r²SCAN gives VCr2Ir5 (Immm) an interband ε_2 at 0.5 eV of 67, an interband ε_2 at 0.75 eV of 54, an interband ε_2 at 1 eV of 55, an interband ε_2 at 1.25 eV of 47, an interband ε_2 at 1.5 eV of 44 and an interband ε_2 at 2 eV of 40.